Computed values

Formula; Symmetry; Case; Method; Remark; Result
cubic ZrNbW4; No. 216; substitutional Ta on the Zr site, substituted fraction x = 1/4; r2SCAN; -; substitution energy E_sub 0.71 eV
monoclinic CaSb2F12; No. 5; atomically thin sheet, 1 layer thick; r2SCAN+D4; -; ionization potential 11.24 eV
SrMgZn2F8; Cmmm; (010) surface, 3.5 Å film; HSE06; -; calculated E_gap 5.64 eV
monoclinic InGa3B2As6; No. 6; substitutional P on the As site (site 3 of 6), substituted fraction x = 1/12; r2SCAN; -; DOS within ~0.4 eV of E_F 0.032 states/eV per atom
HgZnC4N4S4; P1; neutral C-on-N antisite, 28-atom cell; r2SCAN; -; "calculated largest energy gap near the Fermi level 1.766 eV; calculated E_LUMO − E_HOMO 0.769 eV"
monoclinic Ga2Al10SiAs5Sb6; No. 8; widely separated impurity pair; PET-OMat-S (machine-learned potential); doubtful: the cells may differ in a second way, such as a distortion that only some of them made, so their differences needn't come from the stated change; E(pair) − E(isolated defects) 0.217 eV
trigonal InGaSeTe; No. 156; atomically thin sheet, 1 layer thick; HSE06+D3; doubtful; ionization potential 5.78 eV
Zr4AuAs; P4/mcc; Ti substituting for Zr, 1 in 16; HSE06; -; substitution energy E_sub 0.57 eV